Calculated properties

amorphous SiO2 film surface with an areal OH density of 4.1/nm², reaction O-H* + HfCp(NMe2)3 → O-Hf(C5H5)(NMe2)2* + HNMe2 (HfCp(NMe2)3 = (cyclopentadienyl)tris(dimethylamido)hafnium) at a full inhibitor layer of pivalic acid (bound by tBuCOOH + OH* → C5H9O2* + H2O; 2.8 per nm²), lateral cell area: 1.45 nm² / optB88-vdW//r2SCAN+rVV10 (remark: not checked against measurements; a spectator ligand has slipped on or left its metal; one patch of a glass that a learned potential made; the slab has a lower form) / apparent activation energy relative to the separated reactants 0.05 eV / Ea from the adsorbed state 1.32 eV / ΔETS, inhibited minus uninhibited surface, each at its best site 1.95 eV / reaction energy to the adsorbed products, relative to the separated reactants -0.12 eV / reaction energy between isolated reactants and isolated products -0.32 eV
clean ruthenium (0001) surface, reaction HfCl4 → HfCl3* + Cl* at a full inhibitor layer of pentanenitrile (bound by BuCN → C5H8N* + ½ H2; 2.5 per nm²), less one molecule per cell,, lateral cell area: 1.57 nm² / optB88-vdW//r2SCAN+rVV10 (remark: not checked against measurements; other bonds change too) / apparent activation energy relative to the separated reactants -2.83 eV / Ea from the adsorbed state 0.31 eV / ΔETS, inhibited minus uninhibited surface, each at its best site -0.58 eV / reaction energy to the adsorbed products, relative to the separated reactants -2.86 eV
amorphous Al2O3 with 7.2 OH per nm², reaction O-H* + MoF6 → O-MoF5* + HF at a full inhibitor layer of butylphosphonic acid (bound by BuPO3H2 + OH* → PC4H10O3* + H2O; 5.4 per nm²), 1.11 nm² cell / r2SCAN+rVV10 (remark: not checked against measurements; from a constrained structure, not a true saddle; one patch of a glass that a learned potential made; the reference layer relaxed to a lower form; the slab has a lower form) / apparent activation energy relative to the separated reactants 4.46 eV / Ea from the adsorbed state 4.85 eV / ΔETS, inhibited minus uninhibited surface, each at its best site 5.71 eV
a-Si3N4 with 4.3 NH2/nm² and 4.3 NH/nm², reaction [C4H8O]* + Ru(tmm)(CO)3 → [C4H8O]Ru(tmm)(CO)2* + CO (Ru(tmm)(CO)3 = tricarbonyl(trimethylenemethane)ruthenium) at a full inhibitor layer of butanal (bound by butanal → C4H8O*; 0.9 per nm²), lateral cell area: 1.16 nm² / r2SCAN+rVV10 (remark: not checked against measurements; a spectator ligand has slipped on or left its metal; its edge-sharing tetrahedra may be unusually reactive; one patch of a glass that a learned potential made; the slab has a lower form) / apparent activation energy relative to the separated reactants 2.26 eV / Ea from the adsorbed state 3.02 eV / reaction energy to the adsorbed products, relative to the separated reactants 2.08 eV / reaction energy between isolated reactants and isolated products 2.08 eV
amorphous HfO2 film surface with an areal OH density of 6.7/nm², reaction [C2H3O2]* + Ru(tmm)(CO)3 → [C2H3O2]Ru(tmm)(CO)2* + CO (Ru(tmm)(CO)3 = tricarbonyl(trimethylenemethane)ruthenium) at a full inhibitor layer of acetic acid (bound by AcOH + OH* → C2H3O2* + H2O; 6.7 per nm²), less one molecule per cell,, lateral cell area: 1.19 nm² / HSE06-D3(BJ)//r2SCAN+rVV10 (remark: not checked against measurements; an unconfirmed saddle; one patch of a glass that a learned potential made) / apparent activation energy relative to the separated reactants 1.20 eV / Ea from the adsorbed state 1.76 eV
clean tungsten (110) surface, reaction Hf(OtBu)4 → C16H35HfO4* + H* (by C-H scission; Hf(OtBu)4 = tetrakis(tert-butoxo)hafnium) at a full inhibitor layer of bis(dimethylamino)dimethylsilane (bound by SiMe2(NMe2)2 → SiC4H12N* + C2H6N*; 1.3 per nm²), lateral cell area: 1.48 nm² / optB88-vdW//r2SCAN+rVV10 (remark: not checked against measurements; the inhibitors move aside, over an unknown barrier) / apparent activation energy relative to the separated reactants 0.58 eV / Ea from the adsorbed state 1.75 eV / ΔETS, inhibited minus uninhibited surface, each at its best site 2.94 eV / reaction energy to the adsorbed products, relative to the separated reactants -0.18 eV